Computed values

HSE06 gives Cr_Si in beta-SiC (3C polytype, charge 0, spin 1, about Td symmetry, nucleus: Si with 4 C at 1.89 Å, 4.36 Å from the atom with the most spin, mean of 6 alike) (remark: the isotropic part lacks core polarization) a ²⁹Si A-tensor principal component of least magnitude of -0.24 MHz, an intermediate-magnitude principal value of the ²⁹Si hyperfine tensor of -0.27 MHz and a largest-magnitude principal component of A(²⁹Si) of -0.89 MHz.
HSE06 gives the Ga_Si-Au_Si associate in Si (charge -1, spin 1/2, about Cs symmetry, nucleus: Si with 3 Si at 2.34 to 2.37 Å and 1 Ga at 2.39 Å, 4.49 Å from the atom with the most spin, mean of 2 alike) (remark: the isotropic part lacks core polarization) a ²⁹Si A-tensor principal component of least magnitude of -9.51 MHz, an intermediate-magnitude principal value of the ²⁹Si hyperfine tensor of -9.63 MHz and a largest-magnitude principal component of A(²⁹Si) of -17.9 MHz.